perturbation theory (r2SCAN) predicts that ordered AuIn<sub>0.5</sub>Ga<sub>0.5</sub>Te<sub>2</sub> in I222 (temperature: 600, bands: hse06, carriers: holes, doping: 19) has an ε<sub>inf</sub> specified in the AMSET settings of 8.9.
perturbation theory (r2SCAN) predicts that In<sub>2</sub>ZnCu<sub>2</sub>S<sub>5</sub> in Cm has an ε<sub>inf</sub> specified in the AMSET settings of 8.1.